* Cu₂GaSe₃ in #9: r²SCAN+rVV10 elongation of the equilibrium shape 1.04, flatness of the equilibrium shape 1.011, share of the equilibrium shape on its main form of face 27 %, mean surface energy of the equilibrium shape 0.64 J/m², formation energy of a 5 nm particle -0.341 eV per atom